Calculated properties

Task: estimate the r2SCAN-D4//ωB97X-D3(BJ) result for the gas-phase dissociative ionization e⁻ + NbCl5(NMe3) → NbCl5⁺ + NMe3 + 2 e⁻ (remark: not checked against measurements).
Answer: 0 K thermochemical threshold energy 10.87 eV